Computed values

Compound & Symmetry & Case & Functional & Result \\
\hline
MgI3(SCN) & Pmn21 & - & r2SCAN, of the electrons alone & n_max − n_min 0.994; refraction index 2.154 \\
LaNi2Al3 & P6/mmm & - & r2SCAN+rVV10 & Al EFG Vzz -1.65 10²¹ V/m²; EFG asymmetry parameter η at Al 0.36; highest zero-field quadrupole transition frequency of aluminum-27 1.71 MHz \\
RbI2Br & Pnma & - & r2SCAN+rVV10 & magnetization M 0.00 μ_B/atom \\
Sr4GeP4 & P-43n & - & r2SCAN+rVV10 & mass per unit volume 3.73 g/cm³; energy above the convex hull of competing phases -33 meV/atom; atomisation energy per atom 4.06 eV per atom \\
CdTaS2 & P63/mmc & - & PBEsol & formation energy from the elements -0.87 eV per atom \\
MgTi2CN2 & P-3m1 & - & r2SCAN, quasi-harmonic to first order & average linear CTE at 300 K (r2SCAN) 9.0 ×10⁻⁶ K⁻¹; r²SCAN mean coefficient of linear thermal expansion (CLTE) between 300 and 1000 K 10.8 ×10⁻⁶ K⁻¹; r2SCAN Grüneisen parameter γ at 300 K 2.00; r2SCAN thermal pressure coefficient at 300 K 5.99 MPa/K \\
Cs2NbSbO6 & P21/m & - & r²SCAN & fraction of the positive thermal expansion cancelled by negative-Grüneisen phonons at 300 K (r2SCAN) 0.0 % \\
LuMgNi2B8 & Amm2 & - & r²SCAN & atomic volume 8.9 Å³ per atom \\
NaRh2P2 & Amm2 & - & r2SCAN, from the optical spectrum & ωp,intra 3.56 eV \\
NaZr2CO2 & P-3m1 & wavelength: 633, thickness: 10 & r²SCAN & lowest plasma energy ħω_p over all polarisations 0.54 eV; optical transmission window width above the lowest-energy plasmon 0.43 eV; reflectance at 633 nm 12 %; plasmonic quality factor −ε1/ε2 at 633 nm 0.00; L* colour parameter 51; colour coordinate a* -2 \\
RbCrSe & P4/nmm & - & r2SCAN+rVV10 & formation energy from the elements -0.72 eV per atom \\
ThTe2Br2 & P-1 & - & r2SCAN+D4 & magnetization M 0.00 μ_B/atom \\
Cd2SeCl2 & I-4m2 & - & r2SCAN+D4 & formation energy from the elements -1.08 eV per atom \\
Na3SnS3 & R-3 & - & r2SCAN+rVV10 & mass per unit volume 2.83 g/cm³; energy above the convex hull of competing phases 47 meV/atom; atomisation energy per atom 3.36 eV per atom \\
BaCu2Se2 & Pnma & - & r2SCAN+rVV10 & mass per unit volume 6.59 g/cm³; energy above the convex hull of competing phases -6 meV/atom; atomisation energy per atom 4.24 eV per atom \\
LiPb2Br5 & C2/c & - & r2SCAN+rVV10 & atomic volume 28.0 Å³ per atom \\